First-principles data

HSE06-D3(BJ)//r2SCAN+rVV10 predicts that the reaction SiH2Cl2(g) → SiHCl2* + H* (dissociative adsorption) at the two atoms of the upper terrace's last dimer (bare Si and bare Si) on otherwise H-covered Si(001)-2×1 with rebonded SB steps (4.73 nm² cell) (remark: not checked against measurements) has an adsorption energy before reaction, E(adsorbed) − E(separated) of -0.46 eV and a reaction energy with the separated reactants as the zero of energy, to the product of -2.51 eV. DD-PBE0 on HSE06 geometries predicts that Ta<sub>i</sub> in monoclinic HfO<sub>2</sub> [P2<sub>1</sub>/c, no. 14] (charge 0, spin 1/2, about C1 symmetry, nucleus: Hf with 7 O at 2.02 to 2.23 Å, 3.35 Å from the atom with the most spin) has a Voronoi spin population of the atom of 0.001 electrons. DFT (LDA) predicts that yttrium-doped Hf<sub>0.5</sub>Zr<sub>0.5</sub>O<sub>2</sub> in the polar Pca2_1 phase, Y on 6.25% of cation sites with compensating V_O on 1.56% of O sites ((001) layer strained biaxially by -3%, random alloy modelled by a single Hf<sub>15</sub>Zr<sub>15</sub>Y<sub>2</sub>O<sub>63</sub> SQS, no domain walls, long axis as 1 and polarization direction as 3, fluorite taken as the nonpolar reference) (remark: not checked against measurements) has a second-order elastic constant C44 of 87 GPa, a second-order elastic constant C55 of 94 GPa and a second-order elastic constant C66 of 141 GPa. harmonic transition-state theory on r2SCAN+rVV10//rev-vdW-DF2 gives the elementary step CHNC(CH3)NC* + * → CNC(CH3)NC* + H* on Ru(0001) (remark: the same calculation in rev-vdW-DF2 missed its lab check on barriers) a decadic logarithm of the forward rate coefficient in s⁻¹ at 200 °C of 12.4, a decadic logarithm of the forward rate coefficient in s⁻¹ at 300 °C of 12.5, a decadic logarithm of the forward rate coefficient in s⁻¹ at 400 °C of 12.6 and a base-10 logarithm of the per-site reverse rate constant in s⁻¹ at 300 °C and unit coverages of 7.8. DFT-r2SCAN gives N on As's site next to Si on As's site in zinc-blende GaAs [F-43m] (charge -1, atom: Si with 4 Ga at 2.37 to 2.42 Å, part of the defect) a ground-state Bader charge of Si of -0.11 e. ωB97M-V/SMD//B3LYP-D4 with 12 explicit outer waters gives the hydrated C<sub>6</sub>H<sub>4</sub>NO<sub>2</sub>⁻ ion in solution (singlet; ligand, in any protonation state: picolinate) an average summed intrinsic atomic orbital charge of the outer-sphere waters of -0.38 e. r2SCAN+rVV10 predicts that the reaction [C2H3O2]* + MoCp2H2 → H* + [C2H3O2]MoH(C5H5)2* (MoCp2H2 = bis(cyclopentadienyl)dihydridomolybdenum) at a full inhibitor layer of acetic acid (bound by AcOH → C2H3O2* + ½ H2; 5.6 per nm²) on bare TiN(100) (1.78 nm² cell) (remark: not checked against measurements; a higher saddle may lie on the way; an unconfirmed saddle) has a transition-state energy referenced to the reactants at infinite separation of 2.71 eV and an energy barrier with respect to the adsorbed state of 3.26 eV. RPBE//rev-vdW-DF2 predicts that HCN adsorbed on the ScSi (010) face terminated by scandium and silicon (c axis shortest, b axis longest) (remark: the same calculation in rev-vdW-DF2 missed its lab check) has an adsorption energy, with more negative values meaning stronger binding of -1.28 eV and a formation energy referenced to gas-phase CH<sub>4</sub>, NH<sub>3</sub> and H<sub>2</sub> of 1.92 eV. r2SCAN + T-matrix and Boltzmann transport gives Ti<sub>Si</sub> in zinc blende SiC (neutral charge state, defect density 1×10²⁰ cm⁻³) (remark: this method missed its lab check) an average phonon-defect scattering rate at 2 THz of 0.17 ns⁻¹, an average phonon-defect scattering rate at 3 THz of 0.96 ns⁻¹, an average phonon-defect scattering rate at 4 THz of 4.0 ns⁻¹, an average phonon-defect scattering rate at 6 THz of 79 ns⁻¹, an average phonon-defect scattering rate at 8 THz of 140 ns⁻¹ and an average phonon-defect scattering rate at 12 THz of 50 ns⁻¹. LAK on r2SCAN geometries predicts that an O atom (bonded to 1 In and 2 Ga at 1.83 to 2.23 Å) in InGaZnO<sub>4</sub> in a low-density amorphous state at 4.75 g/cm³ (pristine structure from quench run 6) (remark: such values missed their lab check; a learned potential made the glass) has a ¹⁷O quadrupole coupling constant (C_Q) of 5.14 MHz. ωB97M-V//ωB97X-D3(BJ) gives gaseous Rh(acac)3 (name: tris(acetylacetonato)rhodium) an energy change of the cation on relaxation from the neutral geometry of -0.27 eV. DFT-r2SCAN gives a Ga atom (neighbours O at 1.80, 1.82, 1.85 and 1.90 Å; nearest metal Ga at 3.00 Å; 3.07 Å from the defect) at interstitial H (charge 0; as unbonded H; nearest metals Ga at 2.2 Å, Ga at 2.9 Å, Ga at 3.0 Å, Ga at 3.1 Å and Ga at 3.1 Å) in amorphous In-Ga oxide (In:Ga = 1:5) (remark: a learned potential made the glass; this method's Ga and In couplings were 30 to 70% too small in two measured radicals; the isotropic part lacks core polarization; this form is never the stable one in HSE06) an isotropic hyperfine parameter for ⁶⁹Ga of -14.1 MHz, a principal hyperfine parameter A<sub>ii</sub>(⁶⁹Ga), smallest by absolute value of -13.3 MHz, an intermediate-magnitude ⁶⁹Ga A-tensor principal component of -14.3 MHz and a ⁶⁹Ga hyperfine principal value (largest in magnitude) of -14.7 MHz. PW6B95-D3(BJ)//ωB97X-D3(BJ) gives the precursor complex in the gas-phase ligand metathesis of TaBr<sub>5</sub> with SiH<sub>3</sub>N(CH<sub>3</sub>)<sub>2</sub> yielding Ta(N(CH<sub>3</sub>)<sub>2</sub>)Br<sub>4</sub> and SiH<sub>3</sub>Br (spin multiplicity 1) (remark: not checked against measurements) a ΔH_298 with respect to the isolated reactants of -75.1 kJ mol⁻¹. a collision-limit estimate on PBE0-D3(BJ) gives the gas-phase reaction Zr(NMe2)3(OtBu) → Zr(NMe2)3 + OtBu (remark: not checked against measurements) a log10 of an upper bound on the high-pressure rate constant in s⁻¹ at 200 °C of -32.9, a log10 of an upper bound on the high-pressure rate constant in s⁻¹ at 300 °C of -23.7 and a log10 of an upper bound on the high-pressure rate constant in s⁻¹ at 400 °C of -17.3. DFT-r2SCAN gives the 14 O atoms (those within 4 Å of the defect) at an O vacancy (charge +2; the missing O was bonded to 2 In and 2 Zn; nearest metals Zn at 2.2 Å, Zn at 2.4 Å, In at 2.5 Å, In at 2.7 Å and Ga at 2.9 Å) in a-InGaZnO (In:Ga:Zn = 2:1:1) (remark: not checked against measurements; a learned potential made the glass; includes a lasting rearrangement of the glass; without the cell's charged background, about 0.2 eV higher per unit of positive charge) an average initial-state O 1s BE shift vs. the same atoms in the defect-free cell of 0.23 eV. DFT-r2SCAN predicts that a Ga atom (bonded to 4 O; 3.67 Å from the defect) at an O vacancy (charge +2; the missing O was bonded to 1 Ga and 3 Zn; nearest metals Ga at 2.1 Å, Zn at 2.2 Å, Zn at 2.2 Å, Zn at 2.2 Å and Ga at 3.0 Å) in amorphous oxide of Ga and Zn in the atomic ratio 1:1 (remark: not checked against measurements; a learned potential made the glass; includes a lasting rearrangement of the glass; without the cell's charged background, about 0.2 eV higher per unit of positive charge; with the core hole its sign may differ) has an initial-state Ga 1s core-level shift (CLS) from the mean Ga binding energy in the defect-free film of 0.00 eV and a ΔE<sub>B</sub>(Ga 1s, initial state) with respect to the same site in the defect-free cell of 0.03 eV. DFT-r2SCAN gives vanadium on a lattice site in body-centered cubic W (remark: the same calculation in PBEsol missed its lab check) a relaxation volume of -2.6 Å^3, a formation energy sensitivity to equibiaxial tensile strain in the (110) plane, ∂E<sub>form</sub>/∂ε of 62 meV/% and a ∂E<sub>form</sub>/∂ε for [100] uniaxial loading with free lateral relaxation, tensile strain positive of 24 meV/%. r2SCAN ΔSCF on HSE06 geometries predicts that an Al atom (bonded to 4 O at 1.74 to 1.85 Å; 2.1 Å from the defect's centre; 4.1 Å into the amorphous Al2O3 from the interface at the Ga face (0001) of GaN) at an O vacancy (charge +2; 3.6 Å into the amorphous Al2O3 from the interface at the Ga face (0001) of GaN) in a stack of Al<sub>2</sub>O<sub>3</sub>/GaN(0001) (remark: atoms' shifts narrowly missed their lab check; one small model of the interface; the glass has partly ordered; includes a wider rearrangement of the stack; the frozen core made Al's shifts 12% off in test molecules) has an Al 2p XPS peak shift toward higher binding energy from the average position inside the amorphous Al<sub>2</sub>O<sub>3</sub> before the defect is introduced of 1.26 eV. transition-state theory on ωB97M-V//r2SCAN+rVV10 gives 1,2,4-triazole adsorbed on a-Si<sub>3</sub>N<sub>4</sub> with 4.3 NH<sub>2</sub>/nm² and 4.3 NH/nm² (1.16 nm² surface unit cell) (remark: not checked against measurements; one patch of a glass that a learned potential made; the slab has a lower form) an Arrhenius activation energy of molecular desorption at 250 °C of 1.01 eV, a log10(k<sub>des</sub>/s⁻¹) for molecular desorption at 150 °C of 5.1, a log10(k<sub>des</sub>/s⁻¹) for molecular desorption at 250 °C of 7.5, a log10(k<sub>des</sub>/s⁻¹) for molecular desorption at 350 °C of 9.0 and a log10(k<sub>des</sub>/s⁻¹) for molecular desorption at 450 °C of 10.1. DFT-PBEsol gives Nb3Bi [Pm-3n] (r2SCAN structure) a ρλ at constant λ of 33.1 ×10⁻¹⁶ Ω m². DFT-r2SCAN predicts that a substitutional nitrogen impurity (N_O) in amorphous In-Ga-Zn-O of composition In:Ga:Zn = 5:1:3 (fourfold O site in the pristine host with Ga at 1.88 Å and In at 2.16, 2.18 and 2.23 Å, E<sub>F</sub> = E<sub>C</sub>, ½N<sub>2</sub> and ½O<sub>2</sub> as references) (remark: a learned potential made the glass; not checked against measurements, and a related check on crystals missed; a single hole may be bound too weakly; one site in one model) has an E<sub>form</sub>, charge state 0 of 5.03 eV. ωB97M-V//r2SCAN+rVV10 gives the reaction O-H* + Hf(MeCp)2Me2 → O-Hf(MeCp)2Me* + CH4 (Hf(MeCp)2Me2 = dimethylbis(methylcyclopentadienyl)hafnium) at a full inhibitor layer of bis(dimethylamino)dimethylsilane (bound by SiMe2(NMe2)2 + H* → SiC4H12N* + C2H7N; 2.1 per nm²), less one molecule per cell, on a-SiO<sub>2</sub> slab with 4.1 surface OH per nm² (1.45 nm² surface unit cell) (remark: not checked against measurements; one patch of a glass that a learned potential made; the reference layer relaxed to a lower form; the slab has a lower form) a transition-state energy referenced to the reactants at infinite separation of -0.13 eV, an energy barrier with respect to the adsorbed state of 0.92 eV, a transition-state destabilization by the inhibitor (positive if raised), inhibited minus uninhibited surface at their respective best sites of 0.33 eV, an energy change of reaction from isolated reactants to adsorbed products of -2.27 eV and a reaction energy including product desorption, relative to the separated reactants of -2.28 eV. RPBE-D3(0) on r2SCAN+rVV10 geometries predicts that one CH4 molecule on free-standing monolayer h-BN with a ten-atom hole (two fused rings) whose 8 rim atoms each carry one H (the relaxed defect's two sides differ, and one is called the upper) (remark: r2SCAN+rVV10 missed its lab check on the few such cases measured; partly strain, at r2SCAN+rVV10's lattice constant) has a permeation transition-state energy relative to the gas phase of 0.070 eV and a barrier to pass through the sheet from its physisorption well on the upper side of 0.28 eV. DFT-HSE06 predicts that wz-Zn<sub>0.67</sub>Mg<sub>0.33</sub>O with a cation-site Ca concentration of 8.33% (fully relaxed, single Zn<sub>28</sub>Mg<sub>16</sub>Ca<sub>4</sub>O<sub>48</sub> SQS) (remark: not checked against measurements) has a longitudinal sound velocity v<sub>33</sub>^D of 6.66 km/s.